Computed values

amorphous GaZnO_x (Ga/Zn = 1/5), O atom (bonded to 1 Ga and 2 Zn; 2.64 Å from the defect) at an O vacancy holding one H (charge +1; as H on metal; the missing O was bonded to 2 Ga and 1 Zn; nearest metals Ga at 1.9 Å, Ga at 2.0 Å, Zn at 2.6 Å, Zn at 3.0 Å and Zn at 3.4 Å) by r²SCAN (remark: such values missed their lab check; a learned potential made the glass) => C_Q(¹⁷O) 5.36 MHz, asymmetry parameter η of the electric field gradient tensor 0.85
B adatom on free-standing monolayer 2H-MoSe₂ by HSE (remark: the same atoms are lower as another defect; not checked against measurements) => charge-neutral formation energy, α-B reference 3.62 eV
4H-SiC [P63mc], Cd on C's site, 4H polytype, hexagonal (h) C site, neutral, 2 unpaired electrons, 1e20 defects/cm³, averaged over directions by r²SCAN + T-matrix and Boltzmann transport (remark: this method missed its lab check; leaves out scattering by the defect's spin or reorientation) => relative lowering of the 300 K lattice thermal conductivity 72 %, excess thermal resistivity at room temperature 6.1 m K/kW
amorphous 2:1:2 indium-gallium-zinc oxide, Ga atom (bonded to 5 O at 1.90 to 2.04 Å), melt-quench model no. 7, without defects by HSE06 on r²SCAN geometries (remark: such values missed their lab check; a learned potential made the glass) => ⁷¹Ga QCC (C_Q) 17.0 MHz
α-cristobalite SiO₂(101) slab terminated with F at an areal density of 4.9 nm⁻², etch step (*O)3SiF + H(g) → (*O)2SiF• + *OH (H• breaking the Si-O back bond, from the O side), lateral cell size: 1.63 nm² by HSE06-D3(BJ)//r²SCAN+rVV10 (remark: not checked against measurements) => adsorption energy ΔE_ads of the unreacted species (more negative = more strongly bound) -0.03 eV, energy of the product state with respect to the non-interacting reactants 1.06 eV, energy of reaction from isolated reactants to product at the most favorable site sampled 0.75 eV
bare Pd(111), ordered monolayer of the phosphonic acid C8H19O3P (R-PO(OH)2 → RPO3H* + ½ H2, R = octyl), 5.09 molecules per nm², 1 per cell by r²SCAN+rVV10 on rev-vdW-DF2 geometries (remark: not checked against measurements; r2SCAN+rVV10's magnetism here may be an artefact) => SAM formation energy per molecule vs the unfunctionalized surface and gas-phase precursor (negative if exothermic) -1.70 eV, substrate work function before coating 5.34 eV
aqueous [Ir(C2H3N3)(H2O)5]³⁺, octahedral, singlet, ligand bound by 1 ring N, protonated at ring N; ligand, in any protonation state: 1,2,4-triazole by ωB97M-V/SMD//B3LYP-D4 with no outer waters => HOMO energy -10.223 eV, lowest unoccupied MO energy (orbital may be spatially diffuse) 0.256 eV, ΔE_solv (continuum model) -1801.2 kJ mol⁻¹, magnitude of the dipole moment with the center of mass as origin 3.86 D
monoclinic HfO2(001) between Ti3AlC(001) electrodes, Ti atom (bonded to 1 N at 2.08 Å, 1 O at 2.47 Å and 4 Al at 2.73 to 3.03 Å; bonded to the added N; in the electrode's outer plane) at N on C's site (2.1 Å into the electrode from the electrode's outer plane) in a stack by LAK ΔSCF on r²SCAN geometries (remark: atoms' shifts narrowly missed their lab check; one small model of the interface; the stack's own moments are left out) => Ti 2p3/2 XPS peak position in binding energy (E_F = 0, calibrated to one measured peak) 454.30 eV, ΔBE of Ti 2p (reference: mean line inside the electrode, defect absent) 0.19 eV
amorphous In-Ga-Zn oxide (In:Ga:Zn = 1:3:2), H atom (neighbours Zn at 1.64 Å (which has 3 O), Zn at 1.71 Å (2 O); nearest O at 2.62 and 2.63 Å) at an O vacancy with one H 2.1 Å away (charge -1; as H on metal; the missing O was bonded to 1 In, 1 Ga and 1 Zn; the metals nearest to the vacant site are Zn at 1.5 Å, Ga at 1.6 Å, In at 2.4 Å, Ga at 3.1 Å and Zn at 3.3 Å) by HSE06 on r²SCAN geometries (remark: such values missed their lab check, which had only other elements; a learned potential made the glass; the structure isn't a minimum in HSE06; metals trap two of the electrons, and in HSE06 such forms are almost never as stable as charge +1) => nuclear quadrupole coupling constant C_Q of ²H 0.091 MHz, asymmetry parameter η of the electric field gradient tensor 0.07
cluster of 5 In atoms on the bare TaC(100) surface, unreacted with the surface by RPBE (remark: the same calculation in r2SCAN+rVV10 missed its lab check) => energy difference between heaped or upright and flat-lying structures (former minus latter) 0.22 eV
Si₃₆F₈O₆₈ model of FSG (SiOF) containing 7 atom % F, reaction Si-O + H2S → Si-SH + H-O of one molecule with one Si-O bond, one bond selected for low E_TS, r = 1.63 Å, CN(attacked Si) = 4 O, CN(leaving O) = 2 Si, θ(Si–O–Si) = 132° by transition-state theory on r²SCAN+rVV10 (remark: not checked against measurements; the glass is a bond-switching model; may be several orders of magnitude too high; the highest of 2 saddles; rough, as the saddle's unstable mode wasn't resolved; no tunnelling or back reaction) => log10(k/s⁻¹) at 25 °C, with the molecule already next to the bond -19.4, common logarithm of the rate per bond in s⁻¹ at sorption equilibrium with 1 bar of gas at 25 °C -19.4
amorphous InGaO_x (In/Ga = 1/1), O atom (bonded to 1 In and 2 Ga; 3.32 Å from the defect) at an O vacancy (charge 0; the missing O was bonded to 1 In and 2 Ga; nearest metals In at 1.5 Å, Ga at 1.8 Å, Ga at 2.5 Å, Ga at 3.0 Å and Ga at 3.6 Å) by LAK on r²SCAN geometries (remark: such values missed their lab check; a learned potential made the glass) => C_Q(¹⁷O) 4.55 MHz
Hf impurity in the Σ17 (410)/[001] symmetrical tilt grain boundary of fcc Cu, 1 solute atom per 0.79 nm² by RPBE (remark: only its sign in r2SCAN was checked against measurements) => effect of solute on work of separation, per solute atom, Rice-Wang (positive = cohesion-enhancing, negative = embrittling), ground-state solute site on either fracture surface 0.97 eV
reactant-side complex (gas-phase ligand exchange, GaHF₂ + BH₃ → GaH₂F + BH₂F), 2S+1 = 1 by ωB97X-D3(BJ) => relative entropy at 298 K and 1 bar (vs. separated reactants) -143.3 J/(mol K), Ga–B distance for the extra bond between the two reactants 2.13 Å, Mayer bond order for the additional inter-reactant Ga-B bond 0.38, H–B distance for the extra bond between the two reactants 1.30 Å, Mayer bond order for the additional inter-reactant H-B bond 0.50, Hirshfeld group charge Q of the atoms originating from the first reactant 0.12 e
the reaction HCHO* → CH2* + O* on Ru(0001) precovered with 2.9 PF3 per nm², 1.02 nm² cell by rev-vdW-DF2 => C–O distance in the transition state, breaking bond 1.96 Å, abs(ν_imag) at the TS, rigid slab 481 cm⁻¹, net Bader charge of the adsorbate at the transition state -0.79 e, ZPE correction to the forward barrier -0.08 eV
near-interface Si vacancy, HfO₂/SiO₂ on (001) Si₀.₇₅Ge₀.₂₅ strained to the Si lattice, at 1.7 Å into Si₀.₇₅Ge₀.₂₅ off interface 1, the Si₀.₇₅Ge₀.₂₅ (001) upper face bordering SiO₂, with bonds to 1 Ge and 3 Si by TASK (remark: one site in one model; shallow levels aren't counted; a nearby site is lower; a lower state of another sort isn't counted; includes a wider rearrangement of the stack) => stable charge state at the VBM of Si₀.₇₅Ge₀.₂₅ 0.00 e, favored charge state under n-type-limit conditions, E_F = E_C of Si₀.₇₅Ge₀.₂₅ -2 e
β-phase Ga₂O₃(010) surface after hydroxylation, with areal densities of 5.8 nm⁻² for terminal OH and 5.8 nm⁻² for bridging OH, reaction O-H* + In(acac)3 → O-In(acac)2* + Hacac (first ligand exchange), 1.37 nm² simulation cell by HSE06-D3(BJ)//r²SCAN+rVV10 (remark: r2SCAN+rVV10 missed its lab check on barriers; crowded by its periodic images; the saddle may be that of another motion) => E_a (relative to the adsorbed state) 0.68 eV, transition state energy with respect to the isolated reactants -1.29 eV, reverse barrier (from the adsorbed state) 0.85 eV
aqueous-phase hydrolytic cleavage of the Si–H bond of SiH₃-H with H₃O⁺ as the acid, 1 M etchant, +3 explicit H2O, direct reaction, no adduct formed by PBE0-D3(BJ)/SMD//B3LYP-D4 (remark: this method missed its lab check; the change with temperature is unreliable; probably too high, as the hydronium must stay beside the bond) => log10 of the Eyring rate constant per bond (s⁻¹) at 80 °C and 1 M etchant -6.8, log10 of the Eyring rate constant per bond (s⁻¹) at 160 °C and 1 M etchant -4.7
interstitial Ag in amorphous SiBCN containing 8% H, ε_F = E_g/2, referenced to the VBM by PBEsol on r²SCAN geometries (remark: not checked against measurements; the glass is a bond-switching model; no lower charge was tried; the guest binds to a flaw of the glass in some cells) => most stable charge state -1 e
CuI [F-43m], in tension along [111], other stresses relaxed by RPBE (remark: the same calculation in r2SCAN missed its lab check; the functionals may not fail in the same way) => ideal tensile strength (first maximum of the true stress) 3.27 GPa
amorphous 5:1:6 indium-gallium-zinc oxide, In atom (bonded to 5 O; 2.65 Å from the defect) at an O vacancy holding one H (charge -1; as H on metal; the missing O was bonded to 3 In and 1 Zn; nearest metals Zn at 1.7 Å, In at 1.9 Å, In at 2.7 Å, Zn at 3.1 Å and In at 3.2 Å) by r²SCAN (remark: such values missed their lab check, which had only other elements; a learned potential made the glass; metals trap two of the electrons, and in HSE06 such forms are almost never as stable as charge +1) => C_Q(¹¹⁵In) -117 MHz, asymmetry parameter η of the electric field gradient tensor 0.67
Nb_1 on Ir(100) by transition-state theory on PBEsol with r²SCAN+rVV10's prefactor (remark: the same calculation in r2SCAN+rVV10 missed its lab check on barriers; the prefactor is assumed, and may be tenfold off) => adatom-surface atom exchange rate per path at 25 °C 2e-12 s⁻¹, adatom-surface atom exchange rate per path at 100 °C 1.4e-07 s⁻¹, adatom-surface atom exchange rate per path at 250 °C 0.047 s⁻¹, adatom-surface atom exchange rate per path at 400 °C 55 s⁻¹
Al₂O₃-covered In₀.₅Ga₀.₅As(110), As atom (bonded to 2 Ga at 2.44 to 2.47 Å and 1 In at 2.63 Å; 1.6 Å from the defect's centre; 0.6 Å into the In0.5Ga0.5As from the interface) at an As dangling bond (backed by two Ga and one In) with added F (charge -2; 1.7 Å into the In0.5Ga0.5As from the interface) in a stack by HSE06 ΔSCF (remark: atoms' shifts narrowly missed their lab check; one small model of the interface; the alloy is an ordered stand-in; the passivant doesn't stay bonded at the defect; the defect has rebonded away from its first site) => As 3d BE shift (reference: mean line position inside defect-free In₀.₅Ga₀.₅As) -0.87 eV
SiH₂I₂(ads) → SiHI₂(ads) + H(ads) on C54 TiSi₂(111) (Si termination, CH₃CH(CH₃)O precoverage 4.4 nm⁻²), periodic surface cell of 1.36 square nanometres by RPBE//rev-vdW-DF2 (remark: the surface itself rearranges; the layer rearranges into a lower form than its reference; an adsorbed state may be short-lived; the layer has a lower arrangement that the search missed; counts from the reactant's rearranged layer; the top may be too high, as its layer is in a higher form than the reactant's; the search may have missed a lower arrangement of the layer; the reactant is unbound in this method, so this means little) => activation energy from the adsorbed reactant 3.55 eV